Simulation summary

We ran r²SCAN (VASP) on O* on strained Ni(111) (ε = -3%) and found that its O adsorption energy at 1/4 ML is -2.30 eV, its change in work function at 1/4 ML is 0.86 eV and its upright O vibration at 1/4 ML is 557 cm⁻¹.
We ran PET-MAD (a learned potential) on oxygen on a monolayer of Al on Ti on W(110) and found that its O adsorption energy at 1/4 ML is -5.18 eV, its O adsorption energy from 1/4 to 1/2 ML is -5.34 eV, its O adsorption energy from 1/2 to 1 ML is -6.14 eV and its upright O vibration at 1/4 ML is 374 cm⁻¹.
We ran OrbMol (a learned potential, on PBE0 structures) on F3Si-OCF3 fragmentation with release of COF2 and found that its barrier is 1.380 eV and its reaction energy is -0.124 eV.
When a (11-23) grain boundary in Ru with S for its tight atom is calculated with r2SCAN, the segregation energy per defect is -2.57 eV, the boundary energy is 0.377 J/m², the excess volume is 0.661 Å and the specific resistance is 0.9695 fΩ m².
When B for Si in the film (site 2, with 2 Ti, 3 Ge and 1 Si as neighbours) at a contact of amorphous Ti0.33(Si,Ge)0.67 on Si0.5Ge0.5, sample 3 is calculated with HSE06 + SOC, the segregation energy from the bulk is -0.488 eV and the shift of the electron barrier is 0.158 eV.
When the P-for-Si substitution at plane 5, site 8 (4-fold coordinated by Si) in wide sample 1 of the a-Ti0.50Si0.50-on-Si contact is calculated with r2SCAN, the volume added by the dopant is -3.51 Å³, the energy left once the dopant is taken out is 0.00041 eV and the volume change left once the dopant is taken out, in size is 0.17 Å³.
When O on Zn/Zn/Ru(0001) (ε = -4.5%) is calculated with PET-MAD (a learned potential), the O adsorption energy at 1/4 ML is -2.61 eV, the O adsorption energy from 1/4 to 1/2 ML is -2.31 eV, the O adsorption energy from 1/2 to 1 ML is 0.533 eV and the upright O vibration at 1/4 ML is 448 cm⁻¹.
We ran LDA (CP2K, on a learned potential's structure) on a 2-fold supercell of a Σ19(116) grain boundary in copper with carbon interstitials at sites 1 and 3 and a third carbon atom replacing the host atom at the spacious site and found that its specific resistance is 0.4596 fΩ m².